Relaxed structures from a DFT study of Rh on Al's site in Ga3AlP4 (P-43m)

They can include metastable forms and reference structures, such as a clean host or a free molecule. Learned potentials proposed many of the starting structures, and made any amorphous part.

A periodic cell (Al11Ga36P48Rh, charge -3, atomic moments summing to 0.6 μB), relaxed in r2SCAN:
96
Lattice="5.4595 10.9189 5.4595 5.4595 5.4595 -10.9189 -5.4595 10.9189 -5.4595" pbc="T T T"
P 1.367 14.996 -12.297
Ga 2.721 13.629 -10.933
Al -0.006 16.34 -10.93
Ga 2.739 19.105 -10.924
P 4.107 9.483 -9.572
P 1.374 12.247 -9.559
P -1.37 14.976 -9.55
P 4.097 14.989 -9.559
P 1.363 17.722 -9.569
P 4.089 20.478 -9.555
Ga 5.523 8.084 -8.237
Ga 2.754 10.858 -8.213
Ga -0.006 13.598 -8.182
Ga 5.48 13.635 -8.179
Ga 2.732 16.359 -8.195
Ga -0.002 19.078 -8.187
Ga 5.463 19.104 -8.204
Ga 2.721 21.83 -8.177
Ga 5.394 24.601 -8.218
P 4.096 6.782 -6.837
P 1.372 9.517 -6.834
P 6.826 9.54 -6.835
P -1.372 12.244 -6.826
P 4.1 12.251 -6.835
P 1.365 14.986 -6.831
P 6.843 15 -6.827
P 4.108 17.717 -6.838
P 1.363 20.443 -6.822
P 6.824 20.468 -6.845
P 4.087 23.175 -6.804
Ga 2.74 8.137 -5.471
Al -0.008 10.881 -5.468
Al 5.47 10.89 -5.457
Ga 2.736 13.618 -5.463
Al 5.479 16.349 -5.463
Rh 10.893 16.347 -5.483
Al 0.008 16.353 -5.45
Ga 8.22 19.025 -5.536
Ga 2.747 19.074 -5.462
Al 5.465 21.803 -5.482
Ga -2.771 13.547 -5.399
Ga 8.238 13.697 -5.393
Ga 2.703 24.511 -5.439
P -4.142 12.128 -4.152
P 1.363 6.788 -4.091
P -1.375 9.538 -4.095
P 4.09 9.525 -4.1
P 1.354 12.263 -4.1
P 6.815 12.263 -4.097
P -1.37 15.003 -4.095
P 4.1 14.984 -4.099
P 9.591 15.088 -4.102
P 1.366 17.727 -4.104
P 6.853 17.701 -4.107
P 4.14 20.428 -4.129
Ga 5.482 19.052 -2.761
Ga 2.71 5.399 -2.709
Ga -0.011 8.169 -2.742
Ga -2.746 10.95 -2.748
Ga 2.727 10.899 -2.731
Ga -0.003 13.646 -2.724
Ga 5.46 13.614 -2.716
Ga 8.188 16.284 -2.729
Ga -2.701 16.384 -2.703
Ga 2.744 16.371 -2.74
Ga 0.069 19.161 -2.681
Ga 2.735 21.745 -2.732
P 1.352 4.025 -1.357
P -1.363 6.793 -1.367
P 4.089 6.791 -1.362
P 1.363 9.53 -1.366
P -1.347 12.275 -1.351
P 4.084 12.257 -1.354
P 1.365 15.02 -1.374
P 4.115 17.719 -1.376
P -1.349 17.772 -1.352
P 6.794 14.969 -1.322
P 1.359 20.556 -1.327
Ga 2.701 19.144 -0.066
Al 0.002 5.405 -0.003
Ga 2.742 8.175 0.017
Al -0.002 10.911 -0.006
Al 5.46 10.89 0.016
Ga 2.716 13.645 -0.001
Al 5.438 16.346 0.002
Al 0.004 16.395 0.002
P 1.34 12.273 1.337
P 1.365 6.795 1.361
P 4.094 9.541 1.38
P 6.816 12.242 1.39
P 4.075 15.011 1.358
P 1.353 17.777 1.351
Ga 2.742 10.96 2.74
Ga 2.704 16.38 2.7
Ga 5.387 13.569 2.754
P 4.12 12.186 4.112

A periodic cell (Al11Ga36P48Rh, charge -1, atomic moments summing to 2 μB), relaxed in r2SCAN:
96
Lattice="5.4595 10.9189 5.4595 5.4595 5.4595 -10.9189 -5.4595 10.9189 -5.4595" pbc="T T T"
P 1.364 15.014 -12.296
Ga 2.724 13.649 -10.927
Al -0.001 16.368 -10.928
Ga 2.732 19.107 -10.921
P 4.095 9.545 -9.556
P 1.362 12.278 -9.562
P -1.366 15.01 -9.554
P 4.096 15.01 -9.559
P 1.361 17.739 -9.56
P 4.096 20.472 -9.554
Ga 5.48 8.165 -8.209
Ga 2.733 10.911 -8.196
Ga -0.006 13.635 -8.187
Ga 5.467 13.65 -8.186
Ga 2.73 16.373 -8.192
Ga 5.464 19.105 -8.188
Ga 2.729 21.835 -8.186
Ga 5.436 24.579 -8.204
P 4.099 6.818 -6.83
P 1.365 9.551 -6.827
P 6.827 9.555 -6.828
P -1.37 12.277 -6.821
P 4.099 12.277 -6.825
P 1.362 15.009 -6.829
P 6.834 15.012 -6.826
P 4.099 17.734 -6.825
P 1.362 20.467 -6.826
P 6.829 20.471 -6.827
P 4.091 23.195 -6.816
Ga 2.732 8.176 -5.466
Al -0.008 10.908 -5.461
Al 5.463 10.909 -5.459
Ga 2.731 13.642 -5.463
Al 0.001 16.369 -5.457
Al 5.471 16.369 -5.46
Ga 2.736 19.102 -5.46
Ga 8.211 19.082 -5.48
Al 5.459 21.825 -5.465
Ga 2.723 24.556 -5.453
Ga -2.749 13.625 -5.439
Ga 8.205 13.658 -5.438
P 1.359 6.819 -4.1
P 4.091 9.55 -4.099
P -1.375 9.554 -4.097
P -4.126 12.251 -4.127
P 1.361 12.279 -4.1
P 6.816 12.277 -4.094
P -1.368 15.014 -4.094
P 4.094 15.008 -4.098
P 9.573 15.032 -4.115
P 1.367 17.736 -4.105
P 6.831 17.737 -4.101
P 4.101 20.466 -4.097
Ga 2.724 5.452 -2.727
Ga -0.007 8.189 -2.736
Ga 5.456 8.182 -2.73
Ga -2.747 10.941 -2.749
Ga 2.727 10.914 -2.73
Ga -0.002 13.647 -2.729
Ga 5.459 13.642 -2.725
Ga -2.722 16.385 -2.723
Ga 2.733 16.376 -2.731
Ga 8.204 16.355 -2.745
Ga 0.023 19.118 -2.715
Ga 5.466 19.096 -2.737
Ga 2.716 21.815 -2.716
P 1.364 4.086 -1.365
P -1.363 6.82 -1.364
P 4.094 6.818 -1.361
P 1.361 9.551 -1.365
P -1.361 12.282 -1.362
P 4.095 12.275 -1.362
P 1.365 15.012 -1.365
P 6.823 15.006 -1.36
P -1.358 17.75 -1.361
P 4.104 17.735 -1.368
P 1.346 20.492 -1.347
Al 0 5.446 -0.001
Ga 2.734 8.191 0.007
Al 0.002 10.923 0.002
Al 5.46 10.909 0.01
Ga 2.731 13.646 0.003
Al 0.002 16.381 0.001
Al 5.455 16.365 -0.002
Ga 2.715 19.118 -0.024
Rh 0.005 21.815 0.004
P 1.362 6.821 1.36
P 4.095 9.552 1.374
P 1.365 12.282 1.363
P 6.82 12.277 1.37
P 4.094 15.011 1.368
P 1.36 17.751 1.36
Ga 5.441 13.623 2.75
Ga 2.723 16.382 2.722
Ga 2.753 10.941 2.752
P 4.134 12.244 4.132

A periodic cell (Al11Ga36P48Rh, charge +1, atomic moments summing to 0.6 μB), relaxed in r2SCAN:
96
Lattice="5.4595 10.9189 5.4595 5.4595 5.4595 -10.9189 -5.4595 10.9189 -5.4595" pbc="T T T"
Ga 0.028 13.667 -13.65
Ga 2.758 16.359 -13.619
P 1.374 15.014 -12.269
P 4.102 17.752 -12.275
Rh 5.442 5.509 -10.929
Ga 2.722 8.192 -10.915
Al -0.005 10.938 -10.916
Ga 2.74 13.644 -10.91
Al 0.007 16.379 -10.914
Ga 2.728 19.11 -10.919
Al 5.46 21.84 -10.915
P 4.095 9.549 -9.561
P 1.367 12.287 -9.551
P -1.361 15.017 -9.551
P 4.094 15.022 -9.55
P 1.363 17.75 -9.555
P 4.09 20.482 -9.555
Ga 2.74 5.499 -8.203
Ga -0.007 8.204 -8.184
Ga 5.438 8.164 -8.205
Ga 2.731 10.919 -8.186
Ga 8.185 10.92 -8.191
Ga -2.738 10.964 -8.176
Ga 0.01 13.663 -8.186
Ga 5.458 13.651 -8.193
Ga 2.726 16.386 -8.187
Ga 5.452 19.113 -8.19
Ga 2.729 21.85 -8.195
P 4.099 6.824 -6.815
P 6.825 9.539 -6.848
P 1.369 9.556 -6.824
P -1.348 12.288 -6.817
P 4.096 12.291 -6.827
P 1.363 15.03 -6.812
P 6.815 15.032 -6.83
P 4.087 17.755 -6.819
P 1.364 20.486 -6.829
P 6.823 20.475 -6.825
P 4.092 23.219 -6.834
Ga 2.739 2.748 -5.468
Al 0.01 5.481 -5.464
Ga 2.736 8.202 -5.453
Al 5.468 10.924 -5.479
Ga -2.742 13.629 -5.477
Ga 2.728 13.653 -5.457
Ga 8.205 13.682 -5.488
Al 5.444 16.384 -5.46
Ga 2.719 19.119 -5.457
Ga -2.729 8.214 -5.434
Al 0.013 10.919 -5.45
Al -0.013 16.385 -5.445
P 1.376 6.829 -4.09
P -1.345 9.556 -4.081
P 4.108 9.569 -4.097
P -4.106 12.184 -4.109
P 1.369 12.289 -4.092
P 6.84 12.31 -4.11
P -1.385 15 -4.09
P 4.086 15.025 -4.092
P 9.633 15.075 -4.137
P 1.35 17.773 -4.072
P 6.813 17.753 -4.101
P 4.074 20.485 -4.082
Ga 0.01 2.738 -2.743
Ga -2.725 5.465 -2.73
Ga 2.739 5.46 -2.727
Ga 0.014 8.184 -2.715
Ga 5.463 8.194 -2.731
Ga 2.738 10.925 -2.729
Ga 0 13.648 -2.728
Ga 5.456 13.655 -2.736
Ga 2.721 16.39 -2.725
Ga -0.029 19.146 -2.707
P 1.362 4.091 -1.365
P -1.359 6.821 -1.36
P 4.099 6.83 -1.361
P 1.373 9.563 -1.363
P 4.1 12.293 -1.364
P 1.36 15.022 -1.367
P 6.833 15.023 -1.385
P -1.363 17.75 -1.362
P 4.084 17.763 -1.365
P 1.32 20.547 -1.28
Al 0.004 5.458 0.003
Ga 2.727 8.187 -0.001
Al 0 10.92 0.001
Al 5.46 10.926 -0.004
Ga 2.729 13.656 -0.004
P 1.364 6.827 1.365
P 4.088 9.57 1.357
P 1.353 12.301 1.351
P 6.822 12.296 1.354
P 4.098 15.018 1.358
P 1.368 17.748 1.364
Ga 2.702 10.919 2.701
P 4.09 12.247 4.084

A periodic cell (Al5Ga18P24Rh, charge +2), relaxed in HSE06:
48
Lattice="-5.4595 -5.4595 5.4595 -5.4595 5.4595 5.4595 -5.4595 0 -10.9189" pbc="T T T"
Ga -8.189 0.063 -8.18
P -6.834 1.391 -6.802
Ga -8.177 -2.713 -5.515
Al -5.469 0.003 -5.431
Ga -8.197 2.746 -5.401
P -9.613 -4.144 -4.155
P -6.845 -1.385 -4.095
P -9.551 1.351 -4.094
Ga -10.968 -2.718 -2.725
Ga -2.738 -0.05 -2.734
Ga -8.179 -0.009 -2.721
Ga -10.852 2.742 -2.735
Ga -5.457 2.716 -2.72
P -6.841 -4.097 -1.391
P -9.545 -1.391 -1.382
P -4.121 -1.358 -1.362
P -12.273 1.388 -1.388
P -6.822 1.358 -1.357
P -15.07 -1.293 -1.305
P -9.562 4.115 -1.347
Ga -8.189 -2.749 -0.003
Al -10.904 -0.001 -0.024
Al -5.474 0.002 0.022
Rh -0.01 0.006 0.01
Ga -8.19 2.721 -0.004
P -1.326 -1.311 1.319
P -6.82 4.114 1.343
P -9.538 -4.097 1.385
P -12.256 -1.358 1.359
P -6.831 -1.391 1.378
P -9.554 1.358 1.354
P -4.11 1.391 1.39
Ga -5.411 -2.716 2.718
Ga -13.64 -0.052 2.729
Ga -8.2 -0.011 2.716
Ga -10.921 2.716 2.715
Ga -5.528 2.748 2.733
P -9.533 -1.385 4.092
P -4.083 -1.349 4.079
P -6.829 1.351 4.09
P -6.765 -4.144 4.151
Al -10.912 0.001 5.426
Ga -8.184 2.742 5.397
Ga -8.199 -2.717 5.51
Al -5.462 0.006 5.459
P -6.841 -1.346 6.84
P -9.549 1.387 6.802
Ga -8.191 0.066 8.177

A periodic cell (Al5Ga18P24Rh, charge +1, net moment 1 μB), relaxed in HSE06:
48
Lattice="-5.4595 -5.4595 5.4595 -5.4595 5.4595 5.4595 -5.4595 0 -10.9189" pbc="T T T"
P -6.828 1.381 -6.805
Ga -8.195 -2.745 -5.499
Al -5.463 0.003 -5.436
Ga -8.184 2.761 -5.44
P -9.632 -4.176 -4.194
P -6.852 -1.381 -4.105
P -9.556 1.386 -4.103
Ga -10.945 -2.758 -2.758
Ga -10.891 2.783 -2.755
Ga -8.192 0.004 -2.735
Ga -2.721 -0.034 -2.705
Ga -5.45 2.726 -2.721
P -6.854 -4.098 -1.394
P -9.556 -1.392 -1.396
P -4.125 -1.36 -1.361
P -14.963 -1.269 -1.384
P -12.262 1.394 -1.399
P -6.821 1.359 -1.361
P -9.556 4.114 -1.353
Ga -8.191 -2.735 -0.001
Al -10.904 0.004 -0.029
Al -5.475 0 0.027
Ga -8.188 2.726 -0.002
P -9.53 -4.1 1.39
P -12.254 -1.358 1.357
P -6.824 -1.396 1.396
P -1.415 -1.259 1.381
P -9.554 1.361 1.358
P -4.12 1.392 1.394
P -6.823 4.116 1.352
Ga -13.659 -0.037 2.702
Ga -8.188 0.003 2.733
Ga -10.93 2.724 2.717
Ga -5.488 2.78 2.748
Ga -5.435 -2.759 2.758
Ga -2.782 0.05 2.784
P -9.533 -1.376 4.103
P -4.113 -1.365 4.111
P -6.824 1.387 4.1
P -6.758 -4.174 4.201
Al -10.919 0.008 5.434
Ga -8.191 2.765 5.438
Ga -8.188 -2.741 5.494
Al -5.462 0.021 5.459
Rh -5.459 5.354 5.456
P -6.807 -1.364 6.807
P -9.551 1.383 6.808
Ga -8.137 0.048 8.132

A periodic cell (Al5Ga18P24Rh), relaxed in HSE06 with forces of up to 0.12 eV/Å left:
48
Lattice="-5.4595 -5.4595 5.4595 -5.4595 5.4595 5.4595 -5.4595 0 -10.9189" pbc="T T T"
P -6.829 1.38 -6.808
Ga -8.227 -2.788 -5.474
Ga -8.183 2.798 -5.484
Al -5.462 0.005 -5.443
P -9.67 -4.245 -4.244
P -6.863 -1.378 -4.119
P -9.559 1.431 -4.111
Ga -10.919 -2.805 -2.796
Ga -10.936 2.823 -2.765
Ga -5.478 -2.724 -2.746
Ga -8.207 0.017 -2.749
Ga -2.706 -0.013 -2.685
P -14.884 -1.204 -1.453
P -6.849 -4.097 -1.393
P -9.566 -1.395 -1.407
P -4.128 -1.355 -1.364
P -12.261 1.397 -1.406
P -6.825 1.36 -1.362
P -9.552 4.117 -1.361
Ga -8.191 -2.725 -0.002
Al -10.91 0.006 -0.035
Al -5.474 0.001 0.034
Ga -8.188 2.736 -0.001
P -9.531 -4.096 1.393
P -12.256 -1.354 1.36
P -6.818 -1.4 1.408
P -1.491 -1.195 1.449
P -9.553 1.362 1.36
P -4.126 1.396 1.401
P -6.826 4.12 1.359
Ga -10.904 -2.722 2.741
Ga -13.675 -0.013 2.683
Ga -8.174 0.018 2.748
Ga -5.459 -2.804 2.794
Ga -2.844 0.039 2.843
Ga -5.444 2.822 2.76
P -9.519 -1.378 4.116
P -6.821 1.432 4.109
P -6.718 -4.24 4.243
P -4.15 -1.384 4.151
Al -10.915 0.008 5.443
Ga -8.156 -2.785 5.474
Al -5.46 0.044 5.458
Ga -8.194 2.803 5.482
Rh -5.462 5.189 5.453
P -6.766 -1.385 6.766
P -9.547 1.383 6.81
Ga -8.076 0.035 8.072

A periodic cell (Al5Ga18P24Rh, charge -1, net moment 3 μB), relaxed in HSE06:
48
Lattice="-5.4595 -5.4595 5.4595 -5.4595 5.4595 5.4595 -5.4595 0 -10.9189" pbc="T T T"
P -6.805 -1.34 -9.571
Ga -8.177 -0.015 -8.2
P -9.555 -1.361 -6.819
P -6.823 1.371 -6.83
Al -10.918 0.002 -5.457
Al -5.458 0.014 -5.465
Ga -8.202 2.747 -5.48
Ga -8.204 -2.735 -5.445
P -9.579 -4.108 -4.115
P -6.821 -1.35 -4.095
P -9.554 1.376 -4.094
Ga -10.907 -2.734 -2.745
Ga -5.457 -2.712 -2.724
Ga -13.659 -0.014 -2.717
Ga -8.189 0.014 -2.731
Ga -2.712 0.027 -2.716
Ga -10.938 2.745 -2.739
P -6.823 -4.082 -1.361
P -4.088 -1.353 -1.361
P -9.555 -1.349 -1.361
P -12.292 1.371 -1.361
P -6.819 1.376 -1.364
P -9.553 4.106 -1.368
Ga -8.188 -2.713 0
Al -10.928 0.012 0.001
Al -5.45 0.013 0.003
Ga -8.188 2.745 0
P -9.552 -4.082 1.362
P -12.287 -1.355 1.365
P -6.821 -1.351 1.363
P -9.556 1.377 1.365
P -4.084 1.372 1.364
P -6.823 4.104 1.369
Ga -10.918 -2.713 2.725
Ga -5.467 -2.735 2.744
Ga -13.663 0.028 2.716
Ga -8.187 0.013 2.731
Ga -5.437 2.747 2.741
P -6.796 -4.108 4.115
P -9.555 -1.349 4.096
P -6.821 1.375 4.096
Ga -8.17 -2.735 5.444
Rh -5.462 -5.456 5.463
Al -10.919 0.013 5.467
Ga -8.174 2.745 5.481
P -6.822 -1.361 6.822
P -9.554 1.369 6.832
P -9.575 -1.334 9.577

A periodic cell (Al5Ga18P24Rh, charge -2, net moment 2 μB), relaxed in HSE06:
48
Lattice="-5.4595 -5.4595 5.4595 -5.4595 5.4595 5.4595 -5.4595 0 -10.9189" pbc="T T T"
P -6.812 1.36 -6.838
Al -5.453 0.009 -5.474
Ga -8.196 2.765 -5.523
Ga -8.237 -2.773 -5.423
P -9.631 -4.185 -4.184
P -6.828 -1.348 -4.109
P -9.567 1.414 -4.105
Ga -10.876 -2.78 -2.787
Ga -8.208 0.024 -2.751
Ga -5.466 -2.704 -2.725
Ga -2.69 0.049 -2.692
Ga -10.985 2.773 -2.746
P -6.829 -4.085 -1.364
P -9.567 -1.352 -1.372
P -4.085 -1.355 -1.366
P -14.952 -1.299 -1.415
P -12.29 1.362 -1.356
P -6.825 1.375 -1.372
P -9.553 4.1 -1.379
Ga -8.19 -2.702 -0.001
Al -10.931 0.006 0.003
Al -5.452 0.006 -0.004
Ga -8.191 2.749 -0.001
P -9.552 -4.086 1.363
P -12.295 -1.356 1.365
P -6.814 -1.352 1.371
P -1.426 -1.297 1.411
P -9.556 1.374 1.371
P -4.09 1.361 1.352
P -6.827 4.1 1.376
Ga -10.915 -2.704 2.723
Ga -13.689 0.048 2.689
Ga -8.173 0.023 2.75
Ga -5.396 2.772 2.742
Ga -5.503 -2.781 2.784
Ga -2.774 -0.027 2.768
P -4.135 -1.38 4.132
P -9.553 -1.348 4.108
P -6.814 1.414 4.105
P -6.748 -4.185 4.181
Ga -8.142 -2.772 5.418
Al -10.928 0.01 5.473
Al -5.461 0.014 5.459
Ga -8.184 2.766 5.521
Rh -5.459 5.283 5.457
P -6.785 -1.381 6.785
P -9.568 1.36 6.836
Ga -8.147 -0.026 8.148

A periodic cell (Al5Ga18P24Rh, charge -3, net moment 1 μB), relaxed in HSE06:
48
Lattice="-5.4595 -5.4595 5.4595 -5.4595 5.4595 5.4595 -5.4595 0 -10.9189" pbc="T T T"
P -6.792 -1.254 -9.581
P -6.841 1.353 -6.862
Ga -8.219 2.789 -5.551
Al -5.473 0.02 -5.507
Ga -8.238 -2.802 -5.406
P -9.568 -4.211 -4.116
P -6.822 -1.337 -4.115
P -9.566 1.417 -4.116
Ga -10.859 -2.802 -2.788
Ga -8.206 0.034 -2.761
Ga -2.725 0.063 -2.754
Ga -11.002 2.782 -2.762
Ga -5.465 -2.688 -2.716
Ga -13.626 -0.083 -2.734
P -9.566 -1.332 -1.374
P -4.069 -1.347 -1.375
P -12.291 1.348 -1.361
P -6.817 1.387 -1.385
P -9.552 4.1 -1.383
P -6.79 -4.066 -1.315
P -15.038 -1.244 -1.338
Ga -8.185 -2.672 -0.003
Al -10.932 0.015 0.009
Al -5.44 0.018 -0.019
Ga -8.188 2.753 -0.006
P -9.583 -4.066 1.309
P -12.301 -1.35 1.363
P -6.804 -1.326 1.362
P -9.556 1.387 1.376
P -4.08 1.353 1.35
P -6.82 4.094 1.371
Ga -10.909 -2.689 2.706
Ga -2.747 -0.082 2.721
Ga -13.641 0.063 2.74
Ga -5.508 -2.8 2.768
Ga -8.166 0.035 2.751
Ga -5.366 2.787 2.757
P -6.8 -4.203 4.097
P -4.129 -1.409 4.126
P -9.551 -1.337 4.104
P -6.804 1.417 4.106
Ga -8.131 -2.798 5.391
Rh -5.463 -5.45 5.455
Al -10.901 0.018 5.498
Al -5.455 -0.005 5.453
Ga -8.15 2.791 5.538
P -6.78 -1.407 6.779
P -9.527 1.354 6.847

A periodic cell (Al5Ga18P24Rh, charge -4), relaxed in HSE06:
48
Lattice="-5.4595 -5.4595 5.4595 -5.4595 5.4595 5.4595 -5.4595 0 -10.9189" pbc="T T T"
P -6.808 1.324 -6.883
Ga -8.221 2.738 -5.576
Al -5.448 0.019 -5.504
Ga -8.253 -2.774 -5.386
P -9.621 -4.174 -4.158
P -12.261 -1.392 -4.115
P -6.802 -1.318 -4.101
P -9.572 1.397 -4.108
Ga -10.849 -2.777 -2.788
Ga -8.208 0.032 -2.75
Ga -11.039 2.74 -2.756
Ga -5.463 -2.683 -2.702
Ga -13.687 -0.114 -2.676
Ga -2.678 0.079 -2.698
P -4.05 -1.363 -1.359
P -6.818 1.39 -1.381
P -9.561 4.085 -1.399
P -6.815 -4.068 -1.324
P -9.572 -1.311 -1.346
P -12.329 1.327 -1.327
Ga -8.191 -2.666 0.002
Al -10.955 0.012 0.03
Al -5.43 0.012 -0.03
Ga -8.193 2.761 -0.003
P -9.567 -4.069 1.329
P -6.809 -1.309 1.348
P -4.053 1.327 1.324
P -12.331 -1.365 1.357
P -9.566 1.392 1.38
P -6.82 4.08 1.394
Ga -10.921 -2.685 2.702
Ga -2.691 -0.114 2.671
Ga -8.176 0.033 2.748
Ga -13.696 0.081 2.692
Ga -5.529 -2.779 2.786
Ga -5.343 2.737 2.754
P -4.116 -1.392 4.11
P -9.58 -1.321 4.101
P -6.809 1.395 4.108
P -6.756 -4.176 4.156
P -4.169 4.153 4.167
Ga -8.125 -2.773 5.382
Al -10.934 0.017 5.504
Al -5.459 -0.027 5.458
Rh -5.458 5.456 5.457
Ga -8.159 2.74 5.571
P -6.747 4.155 6.745
P -9.57 1.325 6.878

A periodic cell (Al5Ga18P24Rh, net moment 2 μB), relaxed in HSE06:
48
Lattice="-5.4595 -5.4595 5.4595 -5.4595 5.4595 5.4595 -5.4595 0 -10.9189" pbc="T T T"
P -6.85 1.384 -6.817
Ga -8.209 -2.774 -5.464
Al -5.487 0.001 -5.464
Ga -8.201 2.784 -5.457
P -9.559 -4.191 -4.09
P -6.846 -1.382 -4.103
P -9.561 1.395 -4.104
P -4.113 1.368 -4.112
Ga -2.761 -0.012 -2.767
Ga -10.917 -2.768 -2.748
Ga -5.464 -2.732 -2.733
Ga -8.198 0.007 -2.746
Ga -5.456 2.728 -2.73
Ga -10.914 2.782 -2.746
P -6.81 -4.09 -1.351
P -9.552 -1.375 -1.382
P -4.114 -1.351 -1.374
P -15.01 -1.265 -1.366
P -12.27 1.379 -1.388
P -6.828 1.359 -1.37
P -9.552 4.105 -1.35
Ga -8.191 -2.73 -0.002
Al -10.911 0.005 -0.014
Al -5.47 0.004 0.014
Rh -0.002 0 -0.001
Ga -8.189 2.722 -0.001
P -6.827 4.106 1.348
P -12.266 -1.352 1.373
P -6.829 -1.379 1.381
P -1.371 -1.263 1.366
P -9.549 1.36 1.368
P -4.11 1.378 1.385
Ga -5.462 -2.771 2.745
Ga -8.182 0.006 2.743
Ga -5.464 2.781 2.741
Ga -13.619 -0.013 2.763
Ga -2.769 0.012 2.764
P -6.827 -4.19 4.091
P -9.537 -1.378 4.1
P -4.115 -1.389 4.112
P -6.818 1.394 4.102
Ga -8.174 -2.771 5.458
Al -10.895 0.005 5.461
Al -5.461 0.008 5.46
Ga -8.175 2.786 5.453
P -6.807 -1.388 6.805
P -9.528 1.385 6.816
Ga -8.151 0.012 8.152

A periodic cell (Al5Ga18P24Rh, charge -2), relaxed in HSE06:
48
Lattice="-5.4595 -5.4595 5.4595 -5.4595 5.4595 5.4595 -5.4595 0 -10.9189" pbc="T T T"
P -6.822 -1.153 -9.551
P -6.875 1.385 -6.839
Al -5.506 0.013 -5.506
Ga -8.227 2.847 -5.527
Ga -8.233 -2.846 -5.425
P -9.516 -4.288 -4.069
P -6.848 -1.37 -4.126
P -9.566 1.437 -4.124
Ga -10.865 -2.843 -2.79
Ga -13.557 -0.049 -2.797
Ga -8.205 0.034 -2.774
Ga -2.784 0.025 -2.816
Ga -10.971 2.839 -2.781
Ga -5.464 -2.7 -2.728
P -9.559 -1.359 -1.405
P -4.093 -1.339 -1.381
P -12.254 1.374 -1.401
P -6.813 1.373 -1.386
P -9.545 4.108 -1.361
P -6.762 -4.066 -1.303
Ga -8.181 -2.681 -0.008
Al -10.906 0.016 -0.02
Al -5.452 0.016 0.006
Ga -8.181 2.737 -0.01
P -9.602 -4.067 1.287
P -6.818 4.109 1.342
P -6.8 -1.361 1.388
P -12.266 -1.34 1.363
P -9.545 1.375 1.371
P -4.107 1.377 1.386
Ga -10.897 -2.699 2.712
Ga -5.49 -2.846 2.769
Ga -13.575 0.023 2.798
Ga -8.154 0.033 2.755
Ga -2.803 -0.049 2.779
Ga -5.392 2.841 2.763
P -6.842 -4.287 4.05
P -9.513 -1.367 4.11
P -4.147 -1.438 4.145
P -6.795 1.437 4.108
Rh -5.45 -5.425 5.45
Ga -8.129 -2.846 5.403
Al -10.858 0.015 5.488
Al -5.452 0.007 5.452
Ga -8.129 2.85 5.51
P -6.757 -1.439 6.756
P -9.481 1.384 6.817
P -9.534 -1.155 9.535

A periodic cell (Al5Ga18P24Rh, charge -1, net moment 1 μB), relaxed in HSE06 with forces of up to 0.11 eV/Å left:
48
Lattice="-5.4595 -5.4595 5.4595 -5.4595 5.4595 5.4595 -5.4595 0 -10.9189" pbc="T T T"
P -6.85 1.391 -6.813
Al -10.918 0.036 -5.458
Al -5.485 0.014 -5.463
Ga -8.2 2.828 -5.496
Ga -8.243 -2.814 -5.433
P -9.623 -4.266 -4.164
P -12.219 -1.406 -4.157
P -6.859 -1.371 -4.116
P -9.566 1.443 -4.111
Ga -10.887 -2.814 -2.786
Ga -13.533 0.013 -2.836
Ga -8.21 0.031 -2.756
Ga -10.953 2.832 -2.752
Ga -5.472 -2.707 -2.731
Ga -2.728 0.026 -2.73
P -14.911 -1.2 -1.456
P -6.813 -4.081 -1.352
P -9.563 -1.371 -1.396
P -4.11 -1.337 -1.372
P -12.263 1.394 -1.39
P -6.824 1.371 -1.367
P -9.549 4.122 -1.351
Ga -8.189 -2.703 0.001
Al -10.913 0.014 -0.019
Al -5.465 0.012 0.023
Ga -8.188 2.743 0.001
P -9.564 -4.082 1.355
P -6.813 -1.374 1.4
P -12.267 -1.336 1.374
P -9.552 1.372 1.371
P -4.115 1.392 1.39
P -6.826 4.123 1.353
P -1.461 -1.193 1.455
Ga -10.905 -2.707 2.732
Ga -13.648 0.026 2.731
Ga -5.487 -2.816 2.788
Ga -8.167 0.03 2.758
Ga -2.841 0.014 2.836
Ga -5.424 2.83 2.751
P -9.519 -1.37 4.118
P -6.81 1.443 4.112
P -6.757 -4.265 4.167
P -4.157 -1.405 4.158
Ga -8.134 -2.811 5.433
Al -10.891 0.017 5.466
Ga -8.172 2.831 5.497
Rh -5.457 5.221 5.457
P -9.523 1.393 6.816

A periodic cell (Al5Ga18P24Rh, charge +2), relaxed in DD-RSH-CAM:
48
Lattice="-5.4595 -5.4595 5.4595 -5.4595 5.4595 5.4595 -5.4595 0 -10.9189" pbc="T T T"
Ga -8.187 0.062 -8.181
P -6.832 1.388 -6.797
Ga -8.178 -2.715 -5.515
Al -5.47 0.004 -5.429
Ga -8.199 2.748 -5.401
P -9.618 -4.149 -4.16
P -6.843 -1.383 -4.098
P -9.554 1.348 -4.097
P -4.081 1.359 -4.077
Ga -10.968 -2.72 -2.726
Ga -2.737 -0.05 -2.732
Ga -8.179 -0.009 -2.721
Ga -10.853 2.744 -2.737
Ga -5.457 2.716 -2.72
P -9.548 -1.39 -1.381
P -4.125 -1.354 -1.358
P -12.27 1.385 -1.386
P -6.819 1.356 -1.354
P -15.078 -1.286 -1.298
P -9.565 4.119 -1.344
Ga -8.189 -2.75 -0.003
Al -10.903 0 -0.026
Al -5.475 0.002 0.024
Rh -0.01 0.007 0.011
Ga -8.19 2.723 -0.004
P -1.319 -1.305 1.313
P -6.816 4.119 1.339
P -12.253 -1.354 1.355
P -6.829 -1.389 1.376
P -9.556 1.356 1.351
P -4.113 1.388 1.389
Ga -5.411 -2.718 2.719
Ga -13.641 -0.052 2.727
Ga -8.2 -0.011 2.716
Ga -10.92 2.716 2.715
Ga -5.527 2.75 2.735
P -9.535 -1.384 4.094
P -4.085 -1.346 4.081
P -6.825 1.348 4.093
P -12.298 1.359 4.071
P -6.759 -4.15 4.156
Al -10.911 0.001 5.425
Ga -8.183 2.743 5.397
Ga -8.197 -2.719 5.509
Al -5.462 0.005 5.459
P -6.839 -1.342 6.838
P -9.552 1.384 6.798
Ga -8.194 0.065 8.178
